DFT results

At the PBEsol level, the (11-20) surface of Mg2CdHgSe4 [P3m1] (6.4 Å film) shows a γ_surf of 0.37 J/m2.
At the PET-OMat-S (machine-learned potential) level, the (101) surface of SrCu4Ga4 [I4/m] (7.9 Å film) shows a γ_surf of 0.85 J/m2.
At the r²SCAN level, a monoclinic GaSn2CuO4(100) slab [#12] (5.6 Å slab) shows a γ_surf of 0.29 J/m2.
At the HSE06 level, a trigonal Pt3HfMg2(10-10) slab [#164] (7.9 Å slab) (remark: doubtful: it includes the strain energy of another functional's geometry) shows a γ_surf of 1.59 J/m2.
At the PBEsol level, a trigonal Pt2Sc3(10-10) slab [#164] (3.9 Å slab) shows a γ_surf of 1.82 J/m2.
According to LDA, a rhombohedral Ni2Se3(0001) slab [#167] (5.2 Å slab) (remark: doubtful: it includes the strain energy of another functional's geometry) has a γ_surf of 0.81 J/m2.
At the r²SCAN level, a tetragonal Cu2RhSc(100) slab [#139] (5.5 Å slab) shows a γ_surf of 2.06 J/m2.
According to BEEF-vdW, a tetragonal PtRhMo(110) slab [#107] (7.7 Å slab) (remark: doubtful: it includes the strain energy of another functional's geometry) has a γ_surf of 2.48 J/m2.